DFT results

Calculations on Ir₂TaV (#107) with DFT (r2SCAN) yield an enthalpy of formation of -0.60 eV per atom.